DFT results

With DFT (LDA), we obtain for RbLiO₈Br₂ (R3m) (remark: doubtful) a hole effective mass (harmonic mean over directions) of 3.334 m_e.
With DFT-PBE, we obtain for Al₃V₃N₈ (R-3m) a hole effective mass (harmonic mean over directions) of 0.582 m_e.
With DFT-PBEsol, we obtain for rocksalt magnesium sulfide (Fm-3m) ((001) plane strained biaxially by -1%) a hole effective mass (harmonic mean over directions) of 0.486 m_e, an energy relative to the unstrained structure of 1.993 meV per atom and an average in-plane normal stress (+ tensile, − compressive) of -1.828 GPa.
With optB86b-vdW, we obtain for BaCaTi₂O₆ (R3m) a hole effective mass (harmonic mean over directions) of 1.229 m_e.